First-principles data

| Formula | Functional | Lowest zone-center optical phonon frequency (negative if imaginary) [cm^-1] | Average ε_∞ | Orientationally averaged refractive index in the long-wavelength limit | observed |
|---|---|---|---|---|---|
| calcium ferrite-type CaAl2O4 | r2SCAN+D3(BJ) | 150.5 | 3.333 | 1.825 | CaAl2O4 (P21/c): refractive index = 1.643 (at 589 nm, single value) |